Simulation summary

| compound | space group | system | method | result |
|---|---|---|---|---|
| K2AlGaSe4 | C2 | - | AM05 | formation enthalpy -1.01 eV per atom |
| tetragonal intermetallic VCo4Al5 | P4/mmm, no. 123 | neutral Co vacancy defect (site 2 of 2), relative to the pure elements, supercell of 40 atoms | PET-OMat-S (machine-learned potential) | formation enthalpy 1.36 eV |
| monoclinic intermetallic Ba2AgCu (010) | P21/m, no. 11 | 6.9 Å thick film | r2SCAN+rVV10 | electron work function 2.51 eV |
| monoclinic tellurium trioxide | C2/m, no. 12 | atomically thin sheet, 1 layer thick | rVV10 | cleavage energy Ecl 0.30 J m⁻² |
| tetragonal ZnSrSbF | P4/nmm, no. 129 | neutral F vacancy defect, relative to the pure elements, supercell of 32 atoms | SevenNet-0+D3(BJ) (machine-learned potential) | formation enthalpy 5.39 eV |
| trigonal Sn3Ge7Si2 | P3m1, no. 156 | neutral Ge antisite on the Sn site (next to 1 Ge and 3 Sn), relative to the pure elements, supercell of 36 atoms | PET-OMat-S (machine-learned potential) | formation enthalpy -0.31 eV |
| monoclinic intermetallic V3WCr (001) | C2/m, no. 12 | 11.7 Å thick film | r2SCAN+rVV10 | electron work function 3.87 eV |
| tetragonal intermetallic BaZn2Bi2 (100) | I4/mmm, no. 139 | 7.5 Å thick film | BLYP | electron work function 2.87 eV |
| monoclinic GeBiGaTe4 | C2/m, no. 12 | atomically thin sheet, 2 ML | rVV10 | computed band-gap energy 0.22 eV |
| cubic intermetallic YbGa (110) | Pm-3m, no. 221 | 10.0 Å thick film | r2SCAN | electron work function 3.09 eV |
| intermetallic NbNi3 | - | (0001)-oriented film, around 13 angstroms thick, outermost niobium swapped out for titanium | PBEsol | density of states N(E) averaged over approximately EF ± 0.2 eV 0.452 states/eV per atom |
| tetragonal Co2PtPdSi2 (cobalt platinum palladium silicide) | P4mm, no. 99 | Fe at the Co position, doped with 25% iron | PBEsol+SOC | density of states N(E) averaged over approximately EF ± 0.4 eV 0.667 states/eV per atom; net spin magnetic moment per cell 3.535 μ_B; largest on-site spin moment 2.211 μ_B; largest single-atom μ_orb (magnitude) 0.056 μ_B |